First-principles data

r²SCAN+U run on orthorhombic CrH2MnO4 (space group #43) finished: magnetization M = 0.12 Bohr magnetons per atom
r²SCAN+rVV10 run on monoclinic NaO5PZr (space group #15) finished: magnetization M = 0.00 Bohr magnetons per atom
GGA-PBEsol run on tetragonal Ge2K3Rh6Sb4 (space group #139) finished: magnetization M = 0.00 Bohr magnetons per atom
r²SCAN run on rhombohedral Cs2InPd3Tl4 (space group #166) finished: magnetization M = 0.00 Bohr magnetons per atom
r²SCAN run on EuB2 (space group P6/mmm) finished: magnetization M = 2.35 Bohr magnetons per atom
r²SCAN+rVV10 run on MnFeO3(OH) (space group C2/m) finished: magnetization M = 0.29 Bohr magnetons per atom
GGA-PBE run on UIrGe (space group Pnma) finished: magnetization M = 0.00 Bohr magnetons per atom
HSE run on tetragonal BaCs2F4 (space group #122) finished: magnetization M = 0.00 Bohr magnetons per atom